Simulation summary

otherwise H-passivated Si(110) surface, reaction SiHCl3(g) → SiHCl2* + Cl* (dissociative adsorption) at two top atoms that surface each other across a trough (bare Si and bare Si), 1.25 nm² cell by transition-state theory on rev-vdW-DF2//r2SCAN+rVV10 (remark: r2SCAN+rVV10 missed its lab check on barriers) -> log10 of the rate coefficient in s⁻¹ for crossing the barrier out of the adsorbed state at 800 °C 11.3
non-crystalline SiO₂ with 4.1 surface OH per nm², reaction O-H* + O-TaCl4* → (O)2TaCl3* + HCl (later ligand exchange; following O-H* + TaCl5 → O-TaCl4* + HCl; the grafted Ta is bonded to one O and one OH of the surface), 1.45 nm² cell by transition-state theory on ωB97M-V//r2SCAN+rVV10 (remark: r2SCAN+rVV10 missed its lab check on barriers; a higher saddle may lie on the way; one patch of a glass that a learned potential made; the products lie above the transition state; the saddle may be that of another motion) -> log10(k/s⁻¹) at 100 °C 7.3, log10(k/s⁻¹) at 200 °C 8.4, log10(k/s⁻¹) at 300 °C 9.2, log10(k/s⁻¹) at 400 °C 9.7
beta-Si₃N₄ (0001) surface, 6.0 NH₂/nm² + 6.0 NH/nm², reaction Hf-N-H* + SiH2I2 → Hf-N-SiH2I* + HI (next cycle's ligand exchange; following N-H* + HfCl4 → N-HfCl3* + HCl and then N-HfCl3* + NH3 → N-HfCl2(NH2)* + HCl and then N-HfCl2(NH2)* + NH3 → N-HfCl(NH2)2* + HCl and then N-HfCl(NH2)2* + NH3 → N-Hf(NH2)3* + HCl; the grafted Hf is bonded to one N and two NH2 of the surface), 1.50 nm² cell by transition-state theory on HSE06-D3(BJ)//r2SCAN+rVV10 (remark: r2SCAN+rVV10 missed its lab check on barriers; a higher saddle may lie on the way) -> log10 of the rate coefficient in s⁻¹ for crossing the barrier out of the adsorbed state at 100 °C -10.1, log10 of the rate coefficient in s⁻¹ for crossing the barrier out of the adsorbed state at 200 °C -5.3, log10 of the rate coefficient in s⁻¹ for crossing the barrier out of the adsorbed state at 300 °C -2.1, log10 of the rate coefficient in s⁻¹ for crossing the barrier out of the adsorbed state at 400 °C 0.1
clean Si(001)-(2×1), reaction Ge2H6(g) → Ge2H5* + H* (dissociative adsorption; Ge2H5 goes to the Ge atom and H to the Si atom) at the two atoms of one dimer (bare Si and bare Ge), 2.36 nm² cell by transition-state theory on HSE06-D3(BJ)//r2SCAN+rVV10 (remark: r2SCAN+rVV10 missed its lab check on barriers; a barrierless path may exist) -> log10 of the rate coefficient in s⁻¹ for crossing the barrier out of the adsorbed state at 1000 °C 10.6